Formula; Case; Functional; Remark; Shortest H-W bond length between adsorbate and surface [angstrom]; Largest-magnitude change in Si-H bond length on adsorption (signed) [angstrom]; Largest Δd(Si-Si) on adsorption [angstrom]
Si2H6 adsorbed on W(110)-(2×1)-O with 0.5 ML O in threefold hollows; coverage 0.88 per nm², intact; r²SCAN+rVV10; at best metastable, as a reacted form is lower in r2SCAN+rVV10; 1.95; 0.067; 0.007